compound	symmetry	system	functional	wavenumber of the lowest-lying optical phonon at the Brillouin zone centre (negative if imaginary) [cm⁻¹]
In5BN6	P3m1	-	SevenNet-0 (machine-learned potential)	-266.7
ZnAl2SnN4	Pm	-	PET-OMat-S (machine-learned potential)	111.0
W2MoO9	Cmmm	-	PBE	-418.9
WReS3Se	P3m1	-	PBE+D3(BJ)	29.90
SiO2	P6422	+0.8% biaxial strain in the (0001) plane	PBEsol	-49.16
PbTi2SnO6	P4/mmm	-	MACE-MPA-0+D3(BJ) (machine-learned potential)	-177.3
YInN2	C2/m	-	SevenNet-0 (machine-learned potential)	87.77
ordered Ge0.25Si0.75	P3m1	-	LDA	82.10